| Formula | Case | Theory | Remark | Activation barrier with respect to the separately adsorbed reactants [eV] |
|---|---|---|---|---|
| reaction WF₆* + Si* → WF₅* + SiF* on Si-terminated tetragonal WSi₂(112) | - | optB88-vdW//rev-vdW-DF2 | the same calculation in rev-vdW-DF2 missed its lab check; DFT didn't follow the whole path | 1.02 |
| reaction IrCl(CO)3* + Si* → Ir(CO)3* + SiCl* on Si-terminated IrSi(011) (axes b < a < c) | - | rev-vdW-DF2 | this method missed its lab check | 0.73 |
| step in which adsorbed IrCl(CO)₃ and adsorbed AlH₂ react to give adsorbed Ir(CO)₃ and adsorbed AlH₂Cl on Al/Ir-terminated IrAl(110) | - | rev-vdW-DF2 | this method missed its lab check; a bond is so stretched that an adsorbate may be little more than its pieces; the barrier may be far too high, as the path may not begin at the reactant's lowest pose; only an estimate, as no saddle converged | 0.90 |
| step in which adsorbed Al(C₂H₅)₃ and adsorbed CoCl₂ react to give adsorbed Al(C₂H₅)₃Cl and adsorbed CoCl on Al/Co-terminated CoAl(110) | - | RPBE//rev-vdW-DF2 | only an estimate, as no saddle converged; the top lies below the separated reactants or products | -0.12 |
| *SiH₄ + *Cl → *SiH₃ + *HCl on Cu(111) | - | rev-vdW-DF2 | this method missed its lab check | 0.87 |
| the reaction hfac* + N2H4* → Hhfac* + NH2NH* on Ru(0001) | Hhfac: hexafluoroacetylacetone (enol), hfac: hexafluoroacetylacetonate | RPBE//rev-vdW-DF2 | a lower minimum lies just before the saddle | 0.33 |
| reaction Mo(N(CH3)2)3N* + H* → Mo(N(CH3)2)2N* + HN(CH3)2* on Mo/N-terminated β-Mo2N(001) | - | r2SCAN+rVV10//rev-vdW-DF2 | the same calculation in rev-vdW-DF2 missed its lab check | 1.57 |
| elementary step cyclo[C(CH₂CH₂)CHCHCHCH]* + O* -> cyclo[C(CHCH₂)CHCHCHCH]* + OH* on the Mo(110) surface | - | RPBE//rev-vdW-DF2 | - | 1.27 |
| surface step Ti(CH₃)₂Cl₂* + H* ⟶ Ti(CH₃)Cl₂* + CH₄* on Al₃Ti(110) terminated by Al | - | RPBE//rev-vdW-DF2 | - | 0.76 |
| the reaction Co(tmeda)Cl2* + SiI3* → Co(tmeda)Cl* + SiClI3* on Co/Si-terminated CoSi(100) | tmeda: tetramethylethylenediamine | r2SCAN+rVV10//rev-vdW-DF2 | the same calculation in rev-vdW-DF2 missed its lab check; the energy of spin polarization is rev-vdW-DF2's; close to its periodic image, so may depend on the cell's size; may be too high, as its change with spin is borrowed; the barrier may be too low, as DFT didn't follow the whole path; the barrier may be far too high, as the path may not begin at the reactant's lowest pose; the slab's lower magnetic state isn't used | 2.11 |
| reaction Rh(CH2CHCHCH2)(Cp)* + O* → Rh(Cp)* + CH2CHCHCH2O* on Rh(211) | - | rev-vdW-DF2 | this method missed its lab check; the path may rise further; a much lower path may exist; only an estimate, as no saddle converged | 1.76 |
| step in which surface-bound Al(CH₃CH(CH₂)CH₃)2 and NiCl₂ react to leave Al(CH₃CH(CH₂)CH₃)2Cl and NiCl bound to the (110) face of NiAl terminated by aluminum and nickel | - | rev-vdW-DF2 | this method missed its lab check; the saddle has no imaginary mode on a rigid slab | 0.42 |
| the reaction Ta(CH3)Cl4* + H* → TaCl4* + CH4* on Al-terminated Al3Ta(110) | - | optB88-vdW//rev-vdW-DF2 | the same calculation in rev-vdW-DF2 missed its lab check; a lower minimum lies just before the saddle | 0.48 |
| chlorine abstraction from CpTiCl3* by AlCl₂* to yield CpTiCl2* and AlCl₃* on the Al-terminated (110) surface of γ-TiAl | - | r2SCAN+rVV10//rev-vdW-DF2 | the same calculation in rev-vdW-DF2 missed its lab check; the energy of spin polarization is rev-vdW-DF2's; the program warned about an electronic state; the saddle is only one stage's, and another may be higher; a lower minimum lies just before the saddle; DFT didn't follow the whole path; the slab's lower magnetic state isn't used | 0.14 |
| *CH₃C(CH₂)N + *O → *CH₃C(CH)N + *OH on Ni(111) | - | rev-vdW-DF2 | this method missed its lab check | 1.24 |
| surface step NH₃* + Cl* ⟶ NH₂* + HCl* on NiSi₂(111) terminated by Si | - | RPBE//rev-vdW-DF2 | a lower minimum lies just before the saddle; the top lies below the separated reactants or products | 0.96 |
| surface reaction NH₃(ads) + Cl(ads) → NH₂(ads) + HCl(ads) on the Si-terminated (011) surface of MnP-type RhSi (lattice parameters b < a < c) | - | optB88-vdW//rev-vdW-DF2 | the same calculation in rev-vdW-DF2 missed its lab check; a lower minimum lies just before the saddle | 1.26 |
| reaction WH2Cp2* + H* → WH2(Cp)* + CpH* on W(110) | - | r2SCAN+rVV10//rev-vdW-DF2 | the same calculation in rev-vdW-DF2 missed its lab check; the barrier may be far too high, as the path may not begin at the reactant's lowest pose; only an estimate, as no saddle converged | 1.68 |
| reaction H₂* + Br* → HBr* + H* on Si-terminated Mo₃Si(110) | - | rev-vdW-DF2 | this method missed its lab check; the top lies below the separated reactants or products | 1.17 |
| the reaction N2H4* + CH3O* → CH3OH* + NH2NH* on N-terminated ε-TaN(10-11) | - | rev-vdW-DF2 | this method missed its lab check | 1.12 |
| reaction Ir(hfac)(CO)2* + O* → Ir(CF3C(O)CC(CF3)O)(CO)2* + OH* on Ir(211) | hfac: hexafluoroacetylacetonate | rev-vdW-DF2 | this method missed its lab check | 2.21 |
| conversion of adsorbed Ti(NH)Br₂ and adsorbed hydrogen into adsorbed Ti(NH)Br and adsorbed HBr on N/Ti-terminated TiN(100) | - | optB88-vdW//rev-vdW-DF2 | the same calculation in rev-vdW-DF2 missed its lab check; freeing the products takes more than this barrier; only an estimate, as no saddle converged; a reactant or product has no intact minimum | 2.42 |
| step in which adsorbed AlI₃ and adsorbed RhCl₃ react to give adsorbed AlClI₃ and adsorbed RhCl₂ on Al/Rh-terminated RhAl(110) | - | optB88-vdW//rev-vdW-DF2 | the same calculation in rev-vdW-DF2 missed its lab check; close to its periodic image, so may depend on the cell's size; further bonds break past the saddle | 0.12 |
| reaction between adsorbed Al(CH₃CH(CH₂)CH₃)3Cl and adsorbed RuCl(CO)₃ that yields adsorbed Al(CH₃CH(CH₂)CH₃)2Cl and adsorbed Ru(CH₃CH(CH₂)CH₃)Cl(CO)₃ on the Al-terminated (100) surface of RuAl | - | rev-vdW-DF2 | this method missed its lab check; a much lower path may exist | 1.99 |
| reaction TiCpCl3* + Si* → TiCpCl2* + SiCl* on Si-terminated C54-TiSi2(111) | - | RPBE//rev-vdW-DF2 | the surface itself rearranges; the barrier may be too low, as DFT didn't follow the whole path; DFT didn't follow the whole path; the saddle is mainly another motion than the bond's breaking | 1.21 |
| the reaction AlCl* + H* → Al* + HCl* on Al/Sc-terminated Al3Sc(111) | - | r2SCAN+rVV10//rev-vdW-DF2 | the same calculation in rev-vdW-DF2 missed its lab check; only an estimate, as no saddle converged; the top lies below the separated reactants or products | 1.88 |
| reaction SiH4* + F* → SiH3* + HF* on Mo/Si-terminated tetragonal MoSi2(110) | - | RPBE//rev-vdW-DF2 | - | 1.09 |